Simulation summary

## orthorhombic HfMoO₅ (#38), at 2 GPa
HSE06 results
remark: doubtful
calculated minimum direct band gap: 0.462 eV

## Hf4NiGa (P4/mcc)
HSE06 results
electronic density of states near the Fermi level (within about 0.4 eV): 0.829 states/eV per atom

## tetragonal GaNiSe₂ (#115), at 1.5 GPa
r²SCAN results
atomic volume: 20.4 Å3/atom

## NaCl-type plutonium monoantimonide, +1.5% biaxial strain in the (001) plane
HSE06 results
electronic density of states near the Fermi level (within about 0.2 eV): 0.168 states/eV per atom
spin polarisation of the electronic states near the Fermi level: 58.05 %
highest spin moment of any atom: 4.828 μ_B
measured: unstrained PuSb (Fm-3m): ordered moment = 0.63 μB (for Pu)

## orthorhombic CrCsS₂ (#71), spins alternating (001) planes
r²SCAN results
density ρ: 3.334 g/cm^3
mean NN distance: 2.597 Å

## rhombohedral Ge₂IrPtSi₂ (#166)
MACE-MPA-0 (machine-learned potential) results
atomic volume: 17.0 Å3/atom

## monoclinic CoF₇InSr (#15)
PBE+U results
cell length a: 9.563 Å
unit cell dimension b: 9.527 Å
cell parameter along the c axis: 7.705 Å
∠(a, c) of the conventional cell: 128.0 degrees

## cubic perovskite F₃NiTl, -1% biaxial strain in the (110) plane
MACE-MPA-0 (machine-learned potential) results
atomic volume: 14.1 Å3/atom

## rhombohedral H₆PbPt (#166)
PBEsol results
direction-averaged hole mass mh (harmonic mean): 1.031 mₑ

## trigonal Au₂CdGa₂La (#164), -1.5% uniaxial strain along [0001]
MACE-MPA-0 (machine-learned potential) results
E_strained − E_unstrained: 1.052 meV atom⁻¹
uniaxial stress (tension positive): -1.042 GPa

## orthorhombic AuS₃SrY (#63)
r²SCAN results
atomic volume: 22.9 Å3/atom

## trigonal Al₂BiLaO₆ (#164)
DD-r2SCANH results
calculated minimum direct band gap: 4.523 eV
median of the optical transition energies: 9.957 eV

## orthorhombic CrCu₅ (#65)
PBEsol results
magnetic moment per atom: 0.61 μB/atom

## K2NiF4-type Ca2SiO4 (I4/mmm), at 16 GPa
HSE06 results
dilatation ΔV/V: -7.545 %

## tetragonal Hg₃N₄W (#121), +1% uniaxial strain along [001]
r²SCAN results
remark: doubtful: the gap is so narrow that the bands may be crossed or inverted
calculated minimum direct band gap: 0.729 eV

## tetragonal Au₃YZr₂ (#123)
optB88-vdW results
atomic volume: 20.8 Å3/atom

## rhombohedral C₂Hf₃N₂Nb (#160), on the lattice of Ti3NbC2N2
r2SCAN+D3(BJ)+SOC results
calculated electronic band gap: 0.00 eV

## MgGaAlS3Se (Cm)
MACE-MPA-0 (machine-learned potential) results
bulk elastic modulus: 40 GPa

## orthorhombic LiNOSn (#59)
PET-OMAD-S (machine-learned potential) results
atomic volume: 10.7 Å3/atom

## V2Se3 (C2/m), -1.6% uniaxial strain along [010]
vdW-DF-C09 results
remark: doubtful: the average over energy may be far from the value at the Fermi level itself, and can even change the other way
electronic density of states near the Fermi level (within about 0.2 eV): 0.407 states/eV per atom

## tetragonal CCl₆SeSr₆ (#123), on the lattice of Sr6CTeCl6
HSE06 results
calculated electronic band gap: 0.20 eV

## monoclinic C₆H₂F₄O₂ (#14)
HSE06+D3(BJ) results
electron band mass: 0.61 mₑ

## AgCrTeF2 (P4/mmm), spins up-up-down
PBEsol results
remark: doubtful
magnetic energy difference ΔE vs. the FM-start calculation: 52.57 meV per Cr atom

## monoclinic IrO₆Sr₂Zr (#12)
PBEsol results
ΔHf: -2.56 eV/atom